First-principles data

We ran DFT-r2SCAN on tetragonal B2Ga5GdGe6H8Na8O24 in P-4 and found that its crystal density is 3.31 g/cm³, its signed distance to the hull of all other phases (positive above) is 107 meV atom⁻¹ and its atomisation energy per atom is 4.47 eV per atom.
We ran DFT-r2SCAN on TiNiSi-type NbOsSi and found that its magnetization M is 0.0 μB per atom.